DFT results

- Sn<sub>2</sub>Si<sub>3</sub>C<sub>3</sub> in Pm: v2-sregTM density of states within about 0.2 eV of the Fermi level 0.187 states/eV per atom
- Cr4Mg in I4/m: DFT (LDA) density of states within about 0.2 eV of the Fermi level 0.876 states/eV per atom
- Y<sub>3</sub>Ag<sub>2</sub>Ga in P4/mmm: HSE12s density of states within about 0.2 eV of the Fermi level 0.498 states/eV per atom, shear modulus (Hill average) 35.29 GPa, Young's modulus (Hill average) 89.85 GPa, elastic constant C11 101.0 GPa, elastic constant C12 46.69 GPa, elastic constant C13 48.31 GPa
- Zr<sub>4</sub>RuPd in P4/mmm: DFT-PBEsol density of states within about 0.2 eV of the Fermi level 0.805 states/eV per atom, shear modulus (Hill average) 59.06 GPa, Young's modulus (Hill average) 155.6 GPa, elastic constant C11 239.5 GPa, elastic constant C12 96.61 GPa, elastic constant C13 110.5 GPa
- AuZn<sub>2</sub>Ga in R3m: DFT-PBEsol density of states within about 0.2 eV of the Fermi level 0.297 states/eV per atom, elastic constant C11 106.7 GPa, elastic constant C12 103.4 GPa, elastic constant C13 62.75 GPa, elastic constant C33 114.3 GPa, elastic constant C44 6.69 GPa
- YZn2Ge in P4/mmm, +2.4% biaxial strain in the (001) plane, other dimensions held: AM05 density of states within about 0.2 eV of the Fermi level 0.302 states/eV per atom, mean Fermi velocity 8.784 10⁵ m/s, energy relative to the unstrained cell 13.29 meV/atom, mean in-plane stress, positive in tension 4.627 GPa
- Sc<sub>2</sub>HfZnN in P4/mmm, lattice parameters set to Sc<sub>2</sub>TiZnN values: DFT-PBEsol density of states within about 0.2 eV of the Fermi level 0.370 states/eV per atom, Drude plasma energy (mean over directions) 3.401 eV, Drude plasma energy (in the basal plane) 3.148 eV, Drude plasma energy (along c) 3.858 eV, resistivity times mean free path, ρλ (mean over directions) 19.15 10⁻¹⁶ Ω m², resistivity times mean free path, ρλ (in the basal plane) 21.44 10⁻¹⁶ Ω m²
- TaRu<sub>2</sub>Cu in I-4m2, lattice parameters set to TaRu<sub>2</sub>Pt values: DFT-PBEsol density of states within about 0.2 eV of the Fermi level 1.446 states/eV per atom, mean Fermi velocity 1.970 10⁵ m/s, spin polarisation near the Fermi level 2.49 %, largest spin moment on one atom 0.092 μB, Drude plasma energy (mean over directions) 3.703 eV, Drude plasma energy (in the basal plane) 3.910 eV
- La<sub>2</sub>NiP<sub>2</sub> in I4/mmm: HSE12s density of states within about 0.2 eV of the Fermi level 0.139 states/eV per atom
- SrPbCu<sub>2</sub>As<sub>2</sub> in P-3m1: WC density of states within about 0.2 eV of the Fermi level 0.229 states/eV per atom
- Be<sub>2</sub>Ti in P6/mmm: LAK density of states within about 0.2 eV of the Fermi level 0.568 states/eV per atom, mean Fermi velocity 4.395 10⁵ m/s
- PtCu2Ga in P4/mmm: hybrid DFT (HSE06) density of states within about 0.2 eV of the Fermi level 0.296 states/eV per atom, mean Fermi velocity 8.785 10⁵ m/s, shear modulus (Hill average) 49.72 GPa, Young's modulus (Hill average) 135.4 GPa, elastic constant C11 210.3 GPa, elastic constant C12 163.3 GPa
- Ta<sub>2</sub>Ru<sub>3</sub>In in P4/mmm: DFT (r2SCAN) density of states within about 0.2 eV of the Fermi level 0.676 states/eV per atom, Drude plasma energy (mean over directions) 3.463 eV, Drude plasma energy (in the basal plane) 4.193 eV, Drude plasma energy (along c) 0.899 eV, resistivity times mean free path, ρλ (mean over directions) 15.57 10⁻¹⁶ Ω m², resistivity times mean free path, ρλ (in the basal plane) 10.61 10⁻¹⁶ Ω m²
- LaYRhPd in Amm2, lattice parameters set to LaYRhNi values: hybrid DFT (HSE06) density of states within about 0.2 eV of the Fermi level 0.523 states/eV per atom, mean Fermi velocity 5.037 10⁵ m/s
- Ti<sub>3</sub>NbNi<sub>2</sub> in Fmm2: DFT (r2SCAN) density of states within about 0.2 eV of the Fermi level 1.068 states/eV per atom
- TiNiSi in P4/nmm: rMS-RPBEl density of states within about 0.2 eV of the Fermi level 0.538 states/eV per atom